Relaxed structures from a DFT study of these cases, among others:
- a bilayer of GaSe-type GaInSe2 (Se-In-Ga-Se from the bottom) on SnSe2 in AbC AbbA stacking; sites lettered from the bottom, anions in capitals, strained to a common lattice
- a bilayer of GaSe-type GaInSe2 (Se-In-Ga-Se from the bottom) on SnSe2 in AbC BccB stacking; sites lettered from the bottom, anions in capitals, strained to a common lattice
- a bilayer of GaSe-type GaInSe2 (Se-In-Ga-Se from the bottom) on SnSe2 midway between AbC AbbA and AbC BccB stacking; sites lettered from the bottom, anions in capitals, strained to a common lattice
- a bilayer of GaSe-type GaInSe2 (Se-In-Ga-Se from the bottom) on SnSe2 in AbC CaaC stacking; sites lettered from the bottom, anions in capitals, strained to a common lattice
- a bilayer of GaSe-type GaInSe2 (Se-In-Ga-Se from the bottom) on SnSe2 sliding from AbC AbbA to AbC BccB stacking; sites lettered from the bottom, anions in capitals, strained to a common lattice
- a bilayer of GaSe-type GaInSe2 (Se-In-Ga-Se from the bottom) on SnSe2 with its upper layer shifted 1/6 of the cell's long diagonal from AbC CaaC stacking; sites lettered from the bottom, anions in capitals, strained to a common lattice
- a bilayer of GaSe-type GaInSe2 (Se-In-Ga-Se from the bottom) on SnSe2 with its upper layer shifted 5/12 of the cell's long diagonal from AbC CaaC stacking; sites lettered from the bottom, anions in capitals, strained to a common lattice
- a bilayer of GaSe-type GaInSe2 (Se-In-Ga-Se from the bottom) on SnSe2 with its upper layer shifted 7/12 of the cell's long diagonal from AbC CaaC stacking; sites lettered from the bottom, anions in capitals, strained to a common lattice

They can include metastable forms, forms that only their symmetry keeps from distorting, and reference structures, such as a clean host or a free molecule. Many lattices were held, and may come from another functional.

A free-standing sheet (1 Ga, 1 In, 4 Se and 1 Sn atoms), relaxed in r2SCAN+rVV10:
7
Lattice="3.329 -1.922 0 3.329 1.922 0 0 0 26" pbc="T T F"
Se 0 0 6.932
Sn 2.219 0 8.503
Se 4.439 0 10.075
Se 4.439 0 13.94
In 0 0 15.307
Ga 0 0 17.92
Se 4.439 0 19.05

A free-standing sheet (1 Ga, 1 In, 4 Se and 1 Sn atoms), relaxed in r2SCAN+rVV10 with the layers' lateral shift held:
7
Lattice="3.329 -1.922 0 3.329 1.922 0 0 0 26" pbc="T T F"
Se 0.008 0 7.089
Sn 2.224 0 8.661
Se 4.427 0 10.234
Se 5.569 0 13.801
In 1.125 0 15.167
Ga 1.091 0 17.78
Se 5.53 0 18.91

A free-standing sheet (1 Ga, 1 In, 4 Se and 1 Sn atoms), relaxed in r2SCAN+rVV10:
7
Lattice="3.329 -1.922 0 3.329 1.922 0 0 0 26" pbc="T T F"
Se 0 0 7.288
Sn 2.219 0 8.859
Se 4.439 0 10.433
Se 0 0 13.582
In 2.219 0 14.948
Ga 2.219 0 17.561
Se 0 0 18.691

A free-standing sheet (1 Ga, 1 In, 4 Se and 1 Sn atoms), relaxed in r2SCAN+rVV10 with the layers' lateral shift held:
7
Lattice="3.329 -1.922 0 3.329 1.922 0 0 0 26" pbc="T T F"
Se 6.652 0 7.256
Sn 2.216 0 8.827
Se 4.447 0 10.4
Se 0.549 0 13.625
In 2.772 0 14.991
Ga 2.778 0 17.604
Se 0.559 0 18.734

A free-standing sheet (1 Ga, 1 In, 4 Se and 1 Sn atoms), relaxed in r2SCAN+rVV10 with the layers' lateral shift held:
7
Lattice="3.329 -1.922 0 3.329 1.922 0 0 0 26" pbc="T T F"
Se 6.654 0 7.222
Sn 2.218 0 8.793
Se 4.444 0 10.366
Se 1.112 0 13.656
In 3.333 0 15.022
Ga 3.326 0 17.635
Se 1.107 0 18.765

A free-standing sheet (1 Ga, 1 In, 4 Se and 1 Sn atoms), relaxed in r2SCAN+rVV10 with the layers' lateral shift held:
7
Lattice="3.329 -1.922 0 3.329 1.922 0 0 0 26" pbc="T T F"
Se 0 0 7.247
Sn 2.22 0 8.817
Se 4.438 0 10.389
Se 1.676 0 13.633
In 3.894 0 14.999
Ga 3.873 0 17.611
Se 1.654 0 18.741

A free-standing sheet (1 Ga, 1 In, 4 Se and 1 Sn atoms), relaxed in r2SCAN+rVV10:
7
Lattice="3.329 -1.922 0 3.329 1.922 0 0 0 26" pbc="T T F"
Se 0 0 7.273
Sn 2.219 0 8.843
Se 4.439 0 10.415
Se 2.219 0 13.595
In 4.439 0 14.96
Ga 4.439 0 17.573
Se 2.219 0 18.703

A free-standing sheet (1 Ga, 1 In, 4 Se and 1 Sn atoms), relaxed in r2SCAN+rVV10 with the layers' lateral shift held:
7
Lattice="3.329 -1.922 0 3.329 1.922 0 0 0 26" pbc="T T F"
Se 6.652 0 7.086
Sn 2.216 0 8.657
Se 4.447 0 10.23
Se 3.311 0 13.804
In 5.534 0 15.17
Ga 5.564 0 17.783
Se 3.345 0 18.913

A free-standing sheet (1 Ga, 1 In, 4 Se and 1 Sn atoms), relaxed in rev-vdW-DF2:
7
Lattice="3.3523 -1.9355 0 3.3523 1.9355 0 0 0 26" pbc="T T F"
Se 0 0 6.937
Sn 2.235 0 8.532
Se 4.47 0 10.13
Se 4.47 0 13.888
In 0 0 15.276
Ga 0 0 17.906
Se 4.47 0 19.058

A free-standing sheet (1 Ga, 1 In, 4 Se and 1 Sn atoms), relaxed in rev-vdW-DF2 with the layers' lateral shift held:
7
Lattice="3.3523 -1.9355 0 3.3523 1.9355 0 0 0 26" pbc="T T F"
Se 0.011 0 7.102
Sn 2.24 0 8.697
Se 4.453 0 10.295
Se 5.608 0 13.743
In 1.133 0 15.13
Ga 1.099 0 17.761
Se 5.569 0 18.913

A free-standing sheet (1 Ga, 1 In, 4 Se and 1 Sn atoms), relaxed in rev-vdW-DF2:
7
Lattice="3.3523 -1.9355 0 3.3523 1.9355 0 0 0 26" pbc="T T F"
Se 0 0 7.325
Sn 2.235 0 8.919
Se 4.47 0 10.518
Se 0 0 13.504
In 2.235 0 14.892
Ga 2.235 0 17.523
Se 0 0 18.675

A free-standing sheet (1 Ga, 1 In, 4 Se and 1 Sn atoms), relaxed in rev-vdW-DF2 with the layers' lateral shift held:
7
Lattice="3.3523 -1.9355 0 3.3523 1.9355 0 0 0 26" pbc="T T F"
Se 6.696 0 7.285
Sn 2.231 0 8.88
Se 4.483 0 10.479
Se 0.55 0 13.553
In 2.789 0 14.94
Ga 2.8 0 17.571
Se 0.565 0 18.724

A free-standing sheet (1 Ga, 1 In, 4 Se and 1 Sn atoms), relaxed in rev-vdW-DF2 with the layers' lateral shift held:
7
Lattice="3.3523 -1.9355 0 3.3523 1.9355 0 0 0 26" pbc="T T F"
Se 6.698 0 7.241
Sn 2.233 0 8.835
Se 4.479 0 10.433
Se 1.12 0 13.593
In 3.357 0 14.98
Ga 3.349 0 17.611
Se 1.114 0 18.763

A free-standing sheet (1 Ga, 1 In, 4 Se and 1 Sn atoms), relaxed in rev-vdW-DF2 with the layers' lateral shift held:
7
Lattice="3.3523 -1.9355 0 3.3523 1.9355 0 0 0 26" pbc="T T F"
Se 6.704 0 7.258
Sn 2.235 0 8.851
Se 4.47 0 10.449
Se 1.688 0 13.575
In 3.922 0 14.962
Ga 3.9 0 17.592
Se 1.665 0 18.744

A free-standing sheet (1 Ga, 1 In, 4 Se and 1 Sn atoms), relaxed in rev-vdW-DF2:
7
Lattice="3.3523 -1.9355 0 3.3523 1.9355 0 0 0 26" pbc="T T F"
Se 0 0 7.282
Sn 2.235 0 8.874
Se 4.47 0 10.473
Se 2.235 0 13.539
In 4.47 0 14.925
Ga 4.47 0 17.555
Se 2.235 0 18.707

A free-standing sheet (1 Ga, 1 In, 4 Se and 1 Sn atoms), relaxed in rev-vdW-DF2 with the layers' lateral shift held:
7
Lattice="3.3523 -1.9355 0 3.3523 1.9355 0 0 0 26" pbc="T T F"
Se 6.698 0 7.092
Sn 2.231 0 8.686
Se 4.481 0 10.284
Se 3.33 0 13.751
In 5.569 0 15.139
Ga 5.607 0 17.769
Se 3.372 0 18.921

A free-standing sheet (1 Ga, 1 In, 4 Se and 1 Sn atoms), relaxed in optB86b-vdW:
7
Lattice="3.3443 -1.9308 0 3.3443 1.9308 0 0 0 26" pbc="T T F"
Se 0 0 6.939
Sn 2.23 0 8.534
Se 4.459 0 10.133
Se 4.459 0 13.886
In 0 0 15.278
Ga 0 0 17.902
Se 4.459 0 19.057

A free-standing sheet (1 Ga, 1 In, 4 Se and 1 Sn atoms), relaxed in optB86b-vdW with the layers' lateral shift held:
7
Lattice="3.3443 -1.9308 0 3.3443 1.9308 0 0 0 26" pbc="T T F"
Se 0.011 0 7.1
Sn 2.235 0 8.696
Se 4.443 0 10.295
Se 5.596 0 13.744
In 1.131 0 15.135
Ga 1.095 0 17.76
Se 5.554 0 18.915

A free-standing sheet (1 Ga, 1 In, 4 Se and 1 Sn atoms), relaxed in optB86b-vdW:
7
Lattice="3.3443 -1.9308 0 3.3443 1.9308 0 0 0 26" pbc="T T F"
Se 0 0 7.317
Sn 2.23 0 8.912
Se 4.459 0 10.511
Se 0 0 13.51
In 2.23 0 14.902
Ga 2.23 0 17.527
Se 0 0 18.681

A free-standing sheet (1 Ga, 1 In, 4 Se and 1 Sn atoms), relaxed in optB86b-vdW with the layers' lateral shift held:
7
Lattice="3.3443 -1.9308 0 3.3443 1.9308 0 0 0 26" pbc="T T F"
Se 6.68 0 7.28
Sn 2.226 0 8.875
Se 4.472 0 10.475
Se 0.549 0 13.557
In 2.782 0 14.948
Ga 2.794 0 17.574
Se 0.564 0 18.728

A free-standing sheet (1 Ga, 1 In, 4 Se and 1 Sn atoms), relaxed in optB86b-vdW with the layers' lateral shift held:
7
Lattice="3.3443 -1.9308 0 3.3443 1.9308 0 0 0 26" pbc="T T F"
Se 6.682 0 7.236
Sn 2.227 0 8.831
Se 4.467 0 10.43
Se 1.117 0 13.596
In 3.349 0 14.987
Ga 3.341 0 17.613
Se 1.111 0 18.767

A free-standing sheet (1 Ga, 1 In, 4 Se and 1 Sn atoms), relaxed in optB86b-vdW with the layers' lateral shift held:
7
Lattice="3.3443 -1.9308 0 3.3443 1.9308 0 0 0 26" pbc="T T F"
Se -0.001 0 7.254
Sn 2.23 0 8.848
Se 4.459 0 10.447
Se 1.684 0 13.578
In 3.913 0 14.968
Ga 3.89 0 17.594
Se 1.661 0 18.748

A free-standing sheet (1 Ga, 1 In, 4 Se and 1 Sn atoms), relaxed in optB86b-vdW:
7
Lattice="3.3443 -1.9308 0 3.3443 1.9308 0 0 0 26" pbc="T T F"
Se 0 0 7.278
Sn 2.23 0 8.872
Se 4.459 0 10.47
Se 2.23 0 13.541
In 4.459 0 14.931
Ga 4.459 0 17.556
Se 2.23 0 18.711

A free-standing sheet (1 Ga, 1 In, 4 Se and 1 Sn atoms), relaxed in optB86b-vdW with the layers' lateral shift held:
7
Lattice="3.3443 -1.9308 0 3.3443 1.9308 0 0 0 26" pbc="T T F"
Se 6.682 0 7.092
Sn 2.225 0 8.687
Se 4.47 0 10.286
Se 3.32 0 13.75
In 5.555 0 15.141
Ga 5.595 0 17.766
Se 3.366 0 18.921

A free-standing sheet (1 Ga, 1 In, 4 Se and 1 Sn atoms), relaxed in LDA:
7
Lattice="3.2883 -1.8985 0 3.2883 1.8985 0 0 0 26" pbc="T T F"
Se 0 0 7.041
Sn 2.192 0 8.615
Se 4.384 0 10.193
Se 4.384 0 13.885
In 0 0 15.256
Ga 0 0 17.832
Se 4.384 0 18.964

A free-standing sheet (1 Ga, 1 In, 4 Se and 1 Sn atoms), relaxed in LDA with the layers' lateral shift held:
7
Lattice="3.2883 -1.8985 0 3.2883 1.8985 0 0 0 26" pbc="T T F"
Se 0.009 0 7.214
Sn 2.197 0 8.788
Se 4.371 0 10.368
Se 5.497 0 13.734
In 1.108 0 15.105
Ga 1.082 0 17.681
Se 5.466 0 18.813

A free-standing sheet (1 Ga, 1 In, 4 Se and 1 Sn atoms), relaxed in LDA:
7
Lattice="3.2883 -1.8985 0 3.2883 1.8985 0 0 0 26" pbc="T T F"
Se 0 0 7.48
Sn 2.192 0 9.054
Se 4.384 0 10.636
Se 0 0 13.464
In 2.192 0 14.838
Ga 2.192 0 17.415
Se 0 0 18.547

A free-standing sheet (1 Ga, 1 In, 4 Se and 1 Sn atoms), relaxed in LDA with the layers' lateral shift held:
7
Lattice="3.2883 -1.8985 0 3.2883 1.8985 0 0 0 26" pbc="T T F"
Se 6.567 0 7.433
Sn 2.188 0 9.007
Se 4.398 0 10.589
Se 0.54 0 13.518
In 2.736 0 14.891
Ga 2.746 0 17.468
Se 0.554 0 18.6

A free-standing sheet (1 Ga, 1 In, 4 Se and 1 Sn atoms), relaxed in LDA with the layers' lateral shift held:
7
Lattice="3.2883 -1.8985 0 3.2883 1.8985 0 0 0 26" pbc="T T F"
Se 6.57 0 7.381
Sn 2.19 0 8.954
Se 4.393 0 10.536
Se 1.101 0 13.564
In 3.294 0 14.936
Ga 3.283 0 17.513
Se 1.091 0 18.645

A free-standing sheet (1 Ga, 1 In, 4 Se and 1 Sn atoms), relaxed in LDA with the layers' lateral shift held:
7
Lattice="3.2883 -1.8985 0 3.2883 1.8985 0 0 0 26" pbc="T T F"
Se 6.575 0 7.401
Sn 2.193 0 8.974
Se 4.385 0 10.554
Se 1.657 0 13.544
In 3.849 0 14.916
Ga 3.823 0 17.492
Se 1.632 0 18.624

A free-standing sheet (1 Ga, 1 In, 4 Se and 1 Sn atoms), relaxed in LDA:
7
Lattice="3.2883 -1.8985 0 3.2883 1.8985 0 0 0 26" pbc="T T F"
Se 0 0 7.429
Sn 2.192 0 9.001
Se 4.384 0 10.581
Se 2.192 0 13.506
In 4.384 0 14.877
Ga 4.384 0 17.453
Se 2.192 0 18.585

A free-standing sheet (1 Ga, 1 In, 4 Se and 1 Sn atoms), relaxed in LDA with the layers' lateral shift held:
7
Lattice="3.2883 -1.8985 0 3.2883 1.8985 0 0 0 26" pbc="T T F"
Se 6.571 0 7.208
Sn 2.189 0 8.782
Se 4.393 0 10.361
Se 3.269 0 13.74
In 5.465 0 15.11
Ga 5.498 0 17.686
Se 3.305 0 18.818

A free-standing sheet (1 Ga, 1 In, 4 Se and 1 Sn atoms), relaxed in r2SCAN+rVV10 with the layers' lateral shift held:
7
Lattice="3.329 -1.922 0 3.329 1.922 0 0 0 26" pbc="T T F"
Se 3.326 1.914 7.164
Sn 2.218 -0.004 8.735
Se 4.442 0.012 10.308
Se 1.11 0.458 13.711
In 3.33 0.464 15.077
Ga 3.328 0.5 17.69
Se 1.109 0.5 18.82
